Calculated properties

1. gaseous Cr(PF3)3⁻, sextet, anion of: tris(trifluorophosphine)chromium: B2GP-PLYP-D3(BJ)//ωB97X-D3(BJ) (remark: a ground state's spin is unsure) electronic energy of the S = 1/2 state with respect to the S = 5/2 state -0.05 eV, ΔE_el(sextet → quartet) 0.24 eV